1. Tl₂PuO₂Cl₄ [C2/m]: r²SCAN+rVV10 electron density-of-states effective mass 12 m_0, NC (300 K) 1.1e+21 cm⁻³, energy of the next same-spin conduction band above the lowest conduction band 0.15 eV, energy distance to the bottom of the conduction band of opposite spin 0.29 eV, mh* 2.1 m_0, hole DOS effective mass 3.1 m_0
2. Pb₃As₂Te₆ [R3̄m]: r²SCAN+rVV10 formation energy per atom -0.22 eV per atom
3. 3BS (Pb₄O₂(SO₄)(OH)₂): DFT-r2SCAN r²SCAN bandgap excluding SOC 3.11 eV
4. Ba₂In₃Ge₂ [C2/m]: DFT-r2SCAN second-order elastic constant C44 21.5 GPa, second-order elastic constant C55 11.0 GPa, second-order elastic constant C66 19.4 GPa, second-order elastic constant C15 -11.5 GPa, second-order elastic constant C25 -1.6 GPa, second-order elastic constant C35 -2.5 GPa